Computed values

PbSn5Se5S in Cm, No. 8
functional: r²SCAN
remark: doubtful: the cell and its end members may not have kept one structure
ΔH_mix relative to PbSn5Se6 (C2/m) and PbSn5S6 (C2/m): -1.879 meV/atom